Computed values

Crystal  Symmetry  System  observed  Functional  Remark  Result
PbGe4O9  C2  +3.6% uniaxial strain along [100]  -  evGW0@PBEsol  -  calculated smallest direct gap 5.491 eV
PbFe$_{5}$  P4/mmm  -  -  AM05  doubtful: it includes the strain energy of another functional's geometry  formation energy 0.3 eV/atom
MnMgRb$_{2}$F$_{6}$  P4/mmm  +0.5% isotropic strain within the (001) plane  -  HSE06  not the ground state  calculated band gap 5.1 eV
ZrNI  -  sheet  -  PBEsol+U  -  electron affinity 4.0 eV
Cu$_{2}$KCsC$_{4}$  P4/mmm  -  -  HSE06  -  calculated smallest direct gap 3.095 eV
C18H8B2N4O4  P-1  at 2 GPa  -  LDA  doubtful  electron effective mass 2.12 m_e
TaCu3  Fm-3m  -  -  PET-OMAD-S (machine-learned potential)  -  formation energy 0.1 eV/atom
MoNb  C2/m  -  -  r²SCAN  -  mean distance from the Nb site to its 14 nearest neighbours 2.977 Å
FeSrBa$_{2}$O$_{6}$  Fm-3m  -  -  optB88-vdW  -  volume 15 Å³/atom
D019 Mn$_{3}$Ge  -  uniaxial strain ∥ [0001]: -0.75%  unstrained Mn3Ge (D0_19, P63/mmc): ordered moment = 2.4 μB (for Mn, 77 K, composition Mn3.4Ge)  r²SCAN  -  density of states within about 0.2 eV of the Fermi level 0.717 states/eV per atom; largest spin moment on one atom 3.505 μB; energy relative to the unstrained cell 0.390 meV/atom; uniaxial stress, positive in tension -1.289 GPa
GaCd$_{2}$CuS$_{4}$  I-42m  -  -  r²SCAN  -  hole mass (harmonic mean over directions) 0.675 m_e
InNi$_{2}$PdSb  P3m1  +2% isotropic strain within the (0001) plane  -  HSE06  -  volume 17 Å³/atom
Fe2Co2Al  R-3m  -  -  r²SCAN  -  formation energy -0.3 eV/atom
CoCu6Al7  P2/m  -  -  HSE06  -  density of states within about 0.4 eV of the Fermi level 0.183 states/eV per atom
ordered Ga$_{0.25}$Al$_{0.75}$As  R3m  -1% isotropic strain within the (0001) plane  unstrained Ga0.25Al0.75As (alloy, F-43m): smallest direct gap = 2.42 eV (300 K, Schottky barrier photoresponse)  HSEsol  -  calculated smallest direct gap 2.138 eV
ordered Ba$_{0.2}$Sr$_{0.8}$O  C2/m  -  -  mBEEF  doubtful: it includes the strain energy of another functional's geometry  formation energy -2.9 eV/atom